Crystal; System; Functional; Remark; Result
interstitial H near the interface of Al2SiO5 on GaN(0001); 3.3 Å into the amorphous Al2SiO5 from interface 2, the N face, (000-1), of GaN against Al2SiO5, bonded to 1 O at charge +1, bonded to 2 Al at charge -1; TASK; "one site in one model; a metastable level in HSE06; includes a wider rearrangement of the stack; not converged with the cell's size; the same calculation in HSE06 missed its lab check"; thermodynamic charge-state transition energy (0/-1) from the valence band top of GaN 0.24 eV
an O vacancy near the interface of Al2O3 on GaN(0001); 1.1 Å into the amorphous Al2O3 from interface 2, the N face, (000-1), of GaN against Al2O3; r²SCAN; "one site in one model; one charge is only metastable; the glass itself may hold the carrier; the defect moves or rebonds away from this site; a lower structure may be missing; the same calculation in HSE06 missed its lab check"; thermodynamic charge-state transition energy (+2/0) from the valence band top of GaN 2.45 eV
Al vacancy near the interface of pseudomorphic Al0.25Ga0.75N on GaN(0001); 6.1 Å into the Al0.25Ga0.75N from interface 2, the N face, (000-1), of GaN against Al0.25Ga0.75N, at a site bonded to 4 N; HSE; "one site in one model; a metastable level; the defect moves or rebonds away from this site; this method missed its lab check"; "thermodynamic charge-state transition energy (+3/+2) from the valence band top of GaN 0.86 eV; trap level (+3/+2) below EC of GaN 2.35 eV; thermodynamic charge-state transition energy (+3/+2) from the valence band top of Al0.25Ga0.75N 1.13 eV; trap level (+3/+2) below EC of Al0.25Ga0.75N 2.58 eV"
near-interface V_Ga for SiO2 on polar-face GaN; 3.3 Å into the GaN from interface 1, the Ga face, (0001), of GaN against SiO2, at a site bonded to 4 N; HSE; "one site in one model; this method missed its lab check"; "thermodynamic charge-state transition energy (0/-1) from the valence band top of GaN 1.10 eV; trap level (0/-1) below EC of GaN 2.11 eV; Fermi level above the amorphous SiO2 VBM at which charge states 0 and -1 have equal formation energy 2.13 eV; Ec − E(0/-1), amorphous SiO2 5.35 eV"
interstitial O near the interface of HfO2 on GaN(0001); 4.4 Å into the amorphous HfO2 from interface 2, the N face, (000-1), of GaN against HfO2, bonded to 3 Hf + 1 O at charge 0, bonded to 4 Hf at charge -2; r²SCAN; "one site in one model; a metastable level in HSE06; not converged with the cell's size; the same calculation in HSE06 missed its lab check"; thermodynamic charge-state transition energy (-1/-2) from the valence band top of GaN 0.08 eV
vacant N site near the boundary between Si3N4 and GaN(1-100); 1.3 Å into the amorphous Si3N4 from interface 2, at a site bonded to 3 Si; TASK; "one site in one model; one charge is only metastable; not converged with the cell's size; the same calculation in HSE06 missed its lab check"; "thermodynamic charge-state transition energy (+1/0) from the valence band top of GaN 3.84 eV; thermodynamic charge-state transition energy (+1/-1) from the valence band top of GaN 3.50 eV; thermodynamic charge-state transition energy (0/-1) from the valence band top of GaN 3.15 eV"
Al vacancy near the interface of pseudomorphic Al0.5Ga0.5N on GaN(0001); 1.6 Å into the Al0.5Ga0.5N from interface 1, the Ga face, (0001), of GaN against Al0.5Ga0.5N, at a site bonded to 4 N; HISS; "one site in one model; a metastable level in HSE06; the defect moves or rebonds away from this site; the same calculation in HSE06 missed its lab check"; thermodynamic charge-state transition energy (+3/+2) from the valence band top of GaN 1.37 eV